First-principles data

Within r2SCAN, h-BN (-3% uniaxial deformation along [11-20], cell otherwise fixed) is found to have a mean electron effective mass of 0.55 electron masses. Ge2STe [Pm, No. 6] was studied in SCAN (remark: doubtful: the gap is so narrow that the bands may be inverted), where its mean electron effective mass equals 0.29 electron masses.